Calculated properties

* amorphous Al2O3 with 7.2 OH/nm², reaction Hf(MeCp)2Me(OMe) → Hf(MeCp)2(OMe)* + Me* (Hf(MeCp)2Me(OMe) = methoxo(methyl)bis(methylcyclopentadienyl)hafnium), simulation cell cross-section 2.22 nm²: r2SCAN+rVV10 (remark: this method missed its lab check on barriers; one patch of a glass that a learned potential made; the slab has a lower form) apparent activation energy relative to the separated reactants -0.35 eV
* amorphous SiO2 with 4.1 OH per nm², reaction Mo(CO)6 → Mo(CO)5* + CO at a full inhibitor layer of butyltrihydroxysilane (bound by Si(nBu)(OH)3 + H* → SiC4H11O2* + H2O; 2.8 per nm²), 1.45 nm² cell: optB88-vdW//r2SCAN+rVV10 (remark: not checked against measurements; from a constrained structure, not a true saddle; one patch of a glass that a learned potential made; the slab has a lower form) apparent activation energy relative to the separated reactants 0.95 eV, energy barrier with respect to the adsorbed state 1.86 eV, transition-state destabilization by the inhibitor (positive if raised), inhibited minus uninhibited surface at their respective best sites 0.81 eV
* Ru (0001), bare, reaction [C4H9S]* + Hf(NEtMe)4 → NEtMe* + [C4H9S]Hf(NEtMe)3 (Hf(NEtMe)4 = tetrakis(ethylmethylamido)hafnium) at a full inhibitor layer of butanethiol (bound by BuSH → C4H9S* + ½ H2; 5.7 per nm²), simulation cell cross-section 1.57 nm²: r2SCAN+rVV10 (remark: not checked against measurements; a surface atom is drawn up, over an unknown barrier; an inhibitor lifts off the surface, over an unknown barrier; from a constrained structure, not a true saddle) apparent activation energy relative to the separated reactants 7.08 eV, energy barrier with respect to the adsorbed state 7.76 eV
* bare Mo(110), reaction Ru(EtCp)2 → C14H17Ru* + H* (by C-H scission; Ru(EtCp)2 = bis(ethylcyclopentadienyl)ruthenium) at a full inhibitor layer of acetic acid (bound by AcOH → C2H3O* + O* + ½ H2; 3.9 per nm²), less one molecule per cell,, 1.54 nm² cell: r2SCAN+rVV10 (remark: not checked against measurements) apparent activation energy relative to the separated reactants -0.17 eV, energy barrier with respect to the adsorbed state 1.03 eV, transition-state destabilization by the inhibitor (positive if raised), inhibited minus uninhibited surface at their respective best sites 2.92 eV, ΔEr for forming the adsorbed products from the non-interacting reactants -0.38 eV
* non-crystalline Si3N4 with 4.3 surface NH2 and 4.3 surface NH per square nanometer, reaction N-H* + SiH4 → N-SiH3* + H2, simulation cell cross-section 1.16 nm²: ωB97M-V//r2SCAN+rVV10 with a CCSD(T) cluster correction (remark: r2SCAN+rVV10 missed its lab check on barriers; its edge-sharing tetrahedra may be unusually reactive; one patch of a glass that a learned potential made; the saddle may be that of another motion; the slab has a lower form) apparent activation energy relative to the separated reactants 1.23 eV
* amorphous Ta2O5 with 4.7 OH/nm², reaction MoCl5 → MoCl4* + Cl* at a full inhibitor layer of acetic acid (bound by AcOH + OH* → C2H3O2* + H2O; 3.9 per nm²), simulation cell cross-section 1.27 nm²: rev-vdW-DF2//r2SCAN+rVV10 (remark: not checked against measurements; a lower path may exist; one patch of a glass that a learned potential made; the reference layer relaxed to a lower form; the slab has a lower form; the top may be a constrained point on the way into the layer) apparent activation energy relative to the separated reactants -0.13 eV
* amorphous HfO2 with 6.7 OH/nm², reaction [C4H9S]* + Hf(MeCp)2Me2 → Me* + [C4H9S]Hf(MeCp)2Me (Hf(MeCp)2Me2 = dimethylbis(methylcyclopentadienyl)hafnium) at a full inhibitor layer of butanethiol (bound by BuSH + OH* → C4H9S* + H2O; 3.3 per nm²), less one molecule per cell,, simulation cell cross-section 1.19 nm²: ωB97M-V//r2SCAN+rVV10 (remark: not checked against measurements; one patch of a glass that a learned potential made) apparent activation energy relative to the separated reactants 0.17 eV, energy barrier with respect to the adsorbed state 1.18 eV, ΔEr for forming the adsorbed products from the non-interacting reactants 0.12 eV, ΔEr for non-interacting reactants going to non-interacting products 1.65 eV
* amorphous TiO2 with 4.1 OH/nm², reaction [C4H9O3P]H* + Ru(EtCp)2 → [C4H9O3P]Ru(EtCp)* + EtCpH (Ru(EtCp)2 = bis(ethylcyclopentadienyl)ruthenium) at a full inhibitor layer of butylphosphonic acid (bound by BuPO3H2 + OH* → PC4H10O3* + H2O; 3.4 per nm²), simulation cell cross-section 1.46 nm²: optB88-vdW//r2SCAN+rVV10 (remark: not checked against measurements; one patch of a glass that a learned potential made) apparent activation energy relative to the separated reactants 1.47 eV, energy barrier with respect to the adsorbed state 2.65 eV, ΔEr for forming the adsorbed products from the non-interacting reactants 0.00 eV, ΔEr for non-interacting reactants going to non-interacting products 1.48 eV